First-principles data

According to hybrid DFT (HSE06), S substituting for As (site 2 of 3) in In6As5Sb in P-1 (1 in 10) (remark: doubtful: it includes the strain energy of another functional's geometry) has a substitution energy of -1.04 eV.

According to PET-OMAD-S+D3(BJ) (machine-learned potential), a neutral lead vacancy (V_{Pb}) (site 2 of 2) in Mg2Pb3S5 in C2/m (40-atom cell, from the pure elements) has a formation energy of 1.91 eV.

According to DFT-PBEsol, a (110) surface slab of MgAg2Cu (about 11 Å thick, with Li for the outermost Ag) has a work function of 3.71 eV.

At the hybrid DFT (HSE06) level, the LaRhSi2 (001) surface in Cmcm (6.3 Å film) (remark: doubtful: it includes the strain energy of another functional's geometry) shows a surface energy of 1.33 J/m2.

According to DFT (LDA), the ordered Zr0.5Ti0.5N (001) surface in I4_1/amd (10.9 Å film) (remark: doubtful: it includes the strain energy of another functional's geometry) has a surface energy of 1.74 J/m2.

At the hybrid DFT (HSE06) level, neutral helium at an interstitial site (He_{i}) in MgTlO6I in P312 (27-atom cell) shows a calculated widest gap near the Fermi level of 2.092 eV and a calculated gap between filled and empty levels of 2.092 eV.

According to DFT (r2SCAN), the Sc2Cu2In (100) surface in P4/mbm (14.3 Å film) has a work function of 3.41 eV.

At the HISS level, Ba4Bi2O in I4mm shows a calculated smallest direct gap of 1.288 eV.

At the WC level, Sn substituting for Bi in Cs3Bi2 in C2/c (25% Sn) shows a density of states within about 0.4 eV of the Fermi level of 0.819 states/eV per atom.

At the DFT (r2SCAN) level, a neutral antimony vacancy (V_{Sb}) in In4PAsSb2 in I-42m (32-atom cell) (remark: doubtful: the moment doesn't fit the electron count, so bands are partly filled on this k-mesh) shows a net spin moment of the cell of 0.750 μB and a largest spin moment on one atom of 0.046 μB.

At the rVV10 level, neutral chlorine on the germanium site (Cl_{Ge}) in Y2GeCl2 in R-3m (35-atom cell, from the pure elements) shows a formation energy of -1.50 eV.

According to DFT (r2SCAN), the FeCo4Pt5 (110) surface in Pmmm (4.3 Å film) has a magnetic moment of 1.43 μB/atom.

According to DFT-PBEsol, neutral lithium at an interstitial site (Li_{i}) in Ba2UCu2S5 in C2/m (30-atom cell) has a calculated widest gap near the Fermi level of 0.671 eV and a calculated gap between filled and empty levels of 0.000 eV.

At the hybrid DFT (HSE06) level, the (11-20) surface of HfTiV2N4 in R3m (4.5 Å film) shows a calculated band gap of 0.00 eV.

According to BEEF-vdW, the (100) surface of AcZn2VN4 in I-42m (10.7 Å film) (remark: doubtful: it includes the strain energy of another functional's geometry) has a surface energy of 1.19 J/m2.

At the DFT-PBEsol level, Li2MnBr4 in Cmmm shows a largest spin moment on one atom of 4.480 μB.